DFT results

formula & space group & system & functional & remark & result \\
\hline
Ni3Co4Ru & P4/mmm & - & DFT (PBEsol) & - & near-Fermi-level density of states (DOS, window half-width ≈ 0.4 eV) 1.436 states/eV per atom; spin polarisation in the vicinity of the Fermi level -31.89 %; largest local spin magnetic moment μ$_{spin}$ 1.325 Bohr magnetons; E$_{MCA}$ (positive: easy axis, negative: easy plane) -0.029 meV/atom; MAE density (easy axis if positive) -0.436 MJ/m³; orbital moment m$_{orb}$ of the most strongly magnetic element 0.067 Bohr magnetons \\
Y3PdZn3Si2 & P-62m & (10-10) surface, 11.7 Å film & DFT-LDA & - & near-Fermi-level density of states (DOS, window half-width ≈ 0.2 eV) 0.537 states/eV per atom \\
rutile CrO$_2$ (100) surface & P4$_2$/mnm, tetragonal & 11.0-Å-thick slab & r2SCAN meta-GGA & - & mean nearest-neighbor separation 1.855 Å; z$_{max}$ − z$_{min}$ of the slab's atomic positions 10.67 Å; minimum distance between any two atoms 1.775 Å \\
KAsS$_3$ & P1, triclinic & - & r2SCAN+D3(BJ) & - & calculated maximum gap around the Fermi energy 2.091 eV; calculated HOMO-LUMO gap 2.091 eV \\
CrS$_2$ & Pa-3, cubic & - & r2SCAN meta-GGA & - & lattice constant a 5.766 Å \\
WAl$_5$ & P6$_3$22, hexagonal & - & HSE06 hybrid DFT & - & near-Fermi-level density of states (DOS, window half-width ≈ 0.4 eV) 0.149 states/eV per atom \\
Ge3Si2 & I-4m2 & Bi substituting for Si (site 1 of 2), 1 in 20 & r2SCAN meta-GGA & - & lattice constant a 3.960 Å; lattice parameter c 27.99 Å; average of the 4 shortest interatomic distances from the doping site 2.701 Å; relative change in volume per atom 1.567 % \\
InAl$_8$ (001) surface & I4/mmm, tetragonal & 6.0-Å-thick slab & DFT-LDA & doubtful & near-Fermi-level density of states (DOS, window half-width ≈ 0.2 eV) 0.561 states/eV per atom \\
LaCuO3 & R-3c & Co substituting for Cu, 1 in 8 & HSE12 & - & total magnetic moment per cell 2 Bohr magnetons; largest local spin magnetic moment μ$_{spin}$ 3.089 Bohr magnetons \\
PtSbTe (001) surface & P2$_1$3, cubic & 6.5-Å-thick slab & r2SCAN meta-GGA & - & mean nearest-neighbor separation 2.665 Å; z$_{max}$ − z$_{min}$ of the slab's atomic positions 4.923 Å; minimum distance between any two atoms 2.634 Å \\
La3FeAl3Si2 & P31m & As substituting for Si, 1 in 6 & HSE06 hybrid DFT & doubtful: it includes the strain energy of another functional's geometry & ΔE$_{sub}$ -1.52 eV \\
AlSeAt & C2/m, monoclinic & neutral interstitial At (At$_{\mathrm{i}}$), 36-atom simulation cell & rVV10 & - & calculated maximum gap around the Fermi energy 0.382 eV; calculated HOMO-LUMO gap 0.117 eV \\